DFT results

Ca₉Al₄ in I4/m; r2SCAN meta-GGA; states at the Fermi level per eV per atom of its element (Ca 3d) 0.52; states at the Fermi level per eV per atom of its element (Al 3p) 1.16
Ta2Nb3Ru2 in C2/m; r2SCAN meta-GGA; states at the Fermi level per eV per atom of its element (Ta 5d) 0.36; states at the Fermi level per eV per atom of its element (Nb 4d) 0.52; states at the Fermi level per eV per atom of its element (Ru 4d) 0.37